DFT results

* Mn3(BO3)2 in Pnnm, (011) surface, ending in O over MnO: r2SCAN+U local magnetic moment of the topmost Mn atoms 4.04 μB
* double perovskite La2MgTiO6, Ti_Mg defect: r2SCAN with HSE06 band edges (2+/1+) charge transition level above the VBM 3.92 eV, (2+/1+) charge transition level below the CBM 1.02 eV, (1+/0) charge transition level above the VBM 4.17 eV, donor ionization energy (1+/0) 0.77 eV, acceptor ionization energy (0/1-) 4.38 eV, (0/1-) charge transition level below the CBM 0.56 eV
* monoclinic BaPd(SO4)2 in C2/m, K_Ba defect: r2SCAN with HSE06 band edges (remark: further charges may be stable) acceptor ionization energy (0/1-) 1.37 eV, (0/1-) charge transition level below the CBM 1.96 eV
* hexagonal Th7Ir3(0001) in P63mc, top layer 3 Ir, then 3 Th and, on the other side, top layer 4 Th, then 3 Th: r2SCAN surface energy γ̄ (mean of top and bottom surfaces) 1.23 J/m², mean surface stress (fxx + fyy)/2 (tension positive) -0.1 N/m
* alpha-Al2O3, (C_O–C_O) defect complex: r2SCAN (remark: C_O–C_O(+8) may not be converged; the host may rearrange around C_O–C_O(+8); a level of C_O–C_O may be missing) metastable (8+/7+) charge transition level above the VBM 0.20 eV
* hexagonal Y3MnAlS7(10-10) in P63, top layer a half layer of Mn, then S: r2SCAN mean in-plane tensile surface stress -0.1 N/m
* C7H9BrCuN in C2/c, (100) surface, ending in Cu over H, from the bulk band edges: HSE06 electron affinity χ 2.50 eV
* rhombohedral perovskite LaGaO3(10-14), top layer O, then LaGaO: r2SCAN surface relaxation Δz of the outer O atoms (relative to the slab center, outward positive) -0.21 Å
* CrF5 in Pbcm, (100) surface, ending in F over 2 F: r2SCAN+U+rVV10 calculated surface electronic gap 1.08 eV
* cubic SmScHgTl in F-43m, V_Sc⁰ defect, Sc-rich: r2SCAN unrelaxed E_form 1.23 eV, change in net magnetisation with 4f moments omitted -2.2 μB
* tetragonal SrZnAsF in P4/nmm, Li_Sr defect, in the growth that favours it most: r2SCAN with HSE06 band edges defect formation energy ΔHD,q (q = 0, EF = EV) 1.11 eV, defect formation energy ΔHD,q (q = -1, EF = EV) 1.15 eV
* sulphotsumoite (Bi3Te2S), V_S⁰ defect, S-rich: r2SCAN+rVV10 unrelaxed E_form 1.81 eV, change in net magnetisation 0.0 μB